DFT results

Task: estimate the harmonic transition-state theory on RPBE//rev-vdW-DF2 result for the formation of CH3C(CH2)(CH3)NH2* and H* from (CH3)3CNH2* on the Ir(111) slab with EtCp preadsorbed at a surface density of 1.9 nm⁻² (A = 1.61 nm²) (remark: any barrier to entering the layer is left out; may be too fast, as any rise to the separated fragments isn't counted).
Answer: log₁₀ of the reaction probability per gas-surface collision at 300 °C, without blocking by the layer -16.7

Q: What does harmonic transition-state theory on optB88-vdW//rev-vdW-DF2 give for the reaction WOF4* → WOF3* + F* on Si-terminated tetragonal WSi2(112) precovered with 18.5 W per nm² (1.24 nm² cell) (remark: the same calculation in rev-vdW-DF2 missed its lab check on clean surfaces' barriers; the layer is metastable; only an estimate, as no saddle converged; may be too fast, as any rise to the separated fragments isn't counted)?
A: The log10 of the reaction probability per incident gas molecule at 300 °C is 0.0.

Q: What does harmonic transition-state theory on r2SCAN+rVV10//rev-vdW-DF2 give for the reaction Rh(EtCp)(chd)* → Rh(EtCp)* + chd* on Rh(211) precovered with 1.1 (EtCp) per nm² (1.78 nm² cell, chd: 1,3-cyclohexadiene) (remark: the same calculation in rev-vdW-DF2 missed its lab check on clean surfaces' barriers; DFT didn't follow the whole path; the slab's lower magnetic state isn't used; may be too fast, as any rise to the separated fragments isn't counted)?
A: The log₁₀ of the reaction probability per gas-surface collision at 300 °C, without blocking by the layer is 0.0.

Task: estimate the harmonic transition-state theory on RPBE//rev-vdW-DF2 result for the reaction SiH3CH3* → SiH2CH3* + H* on Ni/Si-terminated NiSi(111) precovered with 1.9 (Cp) per nm² (1.54 nm² cell) (remark: any barrier to entering the layer is left out).
Answer: log₁₀ of the reaction probability per gas-surface collision at 300 °C, without blocking by the layer -7.3

Task: estimate the harmonic transition-state theory on rev-vdW-DF2 result for the reaction Ru(cymene)(chd)* → Ru(cyclo[C(CH(CH2)(CH3))CHCHC(CH3)CHCH])(chd)* + H* on Ru(10-15) precovered with 5.9 NH per nm² (1.69 nm² cell, chd: 1,3-cyclohexadiene, cymene: p-cymene) (remark: this method missed its lab check on clean surfaces' barriers; the layer rearranges into a higher form than its reference, and a lower one may exist; the search may have missed a lower arrangement of the layer; a lower path, on which other bonds change too, may exist; may be too fast, as any rise to the separated fragments isn't counted).
Answer: log₁₀ of the reaction probability per gas-surface collision at 300 °C, without blocking by the layer 0.0

Q: What does harmonic transition-state theory on r2SCAN+rVV10//rev-vdW-DF2 give for the SiH2I2* → SiH2I* + I* reaction on Ni-precovered (22.9 Ni/nm²), Ni-terminated δ-Ni2Si(100) with axes b < a < c (A = 1.05 nm²) (remark: the same calculation in rev-vdW-DF2 missed its lab check on clean surfaces' barriers; may include the slab's own magnetism; the saddle is mainly another motion than the bond's breaking; further bonds break past the saddle)?
A: The log10 of the reaction probability per incident gas molecule at 300 °C is 0.0.

Q: What does harmonic transition-state theory on r2SCAN+rVV10//rev-vdW-DF2 give for the reaction CH3CH(CH3)OH* → CH3C(CH3)OH* + H* on Mo(110) precovered with 1.8 CH2CHCHCH2 per nm² (1.12 nm² cell) (remark: the same calculation in rev-vdW-DF2 missed its lab check on clean surfaces' barriers; the layer has a lower arrangement that the search missed; any barrier to entering the layer is left out; may be too fast, as any rise to the separated fragments isn't counted)?
A: The log₁₀ of the reaction probability per gas-surface collision at 300 °C, without blocking by the layer is -3.7.

Q: What does harmonic transition-state theory on rev-vdW-DF2 give for the reaction Ni(tmeda)Cl2* → NiCl2* + tmeda* on Al/Ni-terminated NiAl(110) precovered with 3.0 CH3CH(CH2)CH3 per nm² (1.64 nm² cell, tmeda: tetramethylethylenediamine) (remark: this method missed its lab check on clean surfaces' barriers; the path may rise further; any barrier to entering the layer is left out; only an estimate, as no saddle converged; may be too fast, as any rise to the separated fragments isn't counted)?
A: The log₁₀ of the reaction probability per gas-surface collision at 300 °C, without blocking by the layer is -0.2.

Task: estimate the harmonic transition-state theory on r2SCAN+rVV10//rev-vdW-DF2 result for the MoO2Cl2* → MoOCl2* + O* step on Si-terminated t-MoSi2(112) at a N(CH3)2 precoverage of 4.0 nm⁻² (A = 1.24 nm²) (remark: the same calculation in rev-vdW-DF2 missed its lab check on clean surfaces' barriers; the surface itself rearranges; any barrier to entering the layer is left out; may be too fast, as any rise to the separated fragments isn't counted).
Answer: log₁₀ of the reaction probability per gas-surface collision at 300 °C, without blocking by the layer 0.0

Task: estimate the harmonic transition-state theory on RPBE//rev-vdW-DF2 result for the reaction SiH3N(CH3)2* → SiH2N(CH3)2* + H* on Si-terminated NbSi2(10-12) precovered with 3.9 CH3O per nm² (1.53 nm² cell) (remark: the layer rearranges into a higher form than its reference, and a lower one may exist; may be too fast, as any rise to the separated fragments isn't counted).
Answer: log₁₀ of the reaction probability per gas-surface collision at 300 °C, without blocking by the layer -6.2